When a slab model of the monoclinic Hf₀.₅Zr₀.₅O₂ (1̄11) surface (P21/c, free-standing, 6 cation layers) (Hf/Zr alternating plane by plane, clean surfaces, 2 substitutional Lu at Hf sites with 1 O vacancy in a 44 Å² lateral cell, dopants in the surface cation layer) is calculated with r2SCAN+rVV10 (remark: not checked against measurements), the solution energy (taking up bixbyite Lu2O3 and giving off monoclinic HfO2) is -0.148 eV per Lu and the change on doping in the vacuum-level step (face near the dopants minus far face) is -0.87 eV.